DFT results

Within EAM (force field), Fe5Ni2 (space group C2/m) is found to have a V/N of 11 Å³ per atom.